Calculated properties

With r2SCAN, we obtain for interstitial Pd in ZnMgO₂ (Pmc2₁, #26) (ordered phase of the alloy) a Bader charge of the Pd atom (defect charge +3) of 0.98 e, a Bader charge of the Pd atom (defect charge +1) of 0.29 e and a Bader charge of the Pd atom (defect charge 0) of -0.06 e.